wurtzite OZn [P6₃mc, #186], complex of a Cu atom occupying a Zn lattice site and a Si atom occupying a Zn lattice site, charge +2, spin 1/2, about C1 symmetry, nucleus: Cu with 3 O at 1.88 to 1.89 Å, part of the defect and with the most spin; DD-PBE0 on HSE06 geometries (remark: transition-metal guests' couplings missed their lab check; the orbital term is left out, and may be large); dipolar ⁶³Cu hyperfine coupling A_dip (A∥ = A_iso + 2A_dip) -279 MHz
diamond-cubic Ge [Fd-3m], Cu on Ge's site, at the measured lattice, charge 0, spin 1/2, about Cs symmetry, nucleus: Cu with 4 Ge at 2.30 to 2.38 Å, part of the defect and with the most spin; PBEsol on HSE06 geometries (remark: transition-metal guests' couplings missed their lab check; probably depends on the cell's size; sensitive to the k-mesh; rough, as it's sensitive to the k-mesh; the orbital term is left out, and may be large); dipolar ⁶³Cu hyperfine coupling A_dip (A∥ = A_iso + 2A_dip) 26.6 MHz
α-quartz O₂Si, complex of a Ge atom occupying a Si lattice site and interstitial Cu, charge +2, spin 1/2, about C1 symmetry, nucleus: Cu with 4 O at 1.88 to 2.24 Å, part of the defect and with the most spin; PBEsol on HSE06 geometries (remark: transition-metal guests' couplings missed their lab check; the orbital term is left out, and may be large); dipolar ⁶³Cu hyperfine coupling A_dip (A∥ = A_iso + 2A_dip) 215 MHz
MgO [Fm-3m], Cu on Mg's site, charge +1, spin 1, about Oh symmetry, nucleus: Cu with 6 O at 2.03 Å, part of the defect and with the most spin; DD-PBE0 on HSE06 geometries (remark: transition-metal guests' couplings missed their lab check; the orbital term is left out, and may be large); dipolar ⁶³Cu hyperfine coupling A_dip (A∥ = A_iso + 2A_dip) 0.00 MHz
monoclinic HfO₂, complex of a Ca atom occupying a Hf lattice site and interstitial Cu, charge 0, spin 1/2, about C1 symmetry, nucleus: Cu with 4 O at 1.90 to 1.94 Å, 1 Ca at 2.52 Å and 1 Hf at 2.58 Å, part of the defect and with the most spin; HSE06 (remark: transition-metal guests' couplings missed their lab check; the orbital term is left out, and may be large); dipolar ⁶³Cu hyperfine coupling A_dip (A∥ = A_iso + 2A_dip) -262 MHz